Calculated properties

HfGeTi₂O₈ (P422) by PET-OMat-S (machine-learned potential) → average volume per atom 10.1 Å^3/atom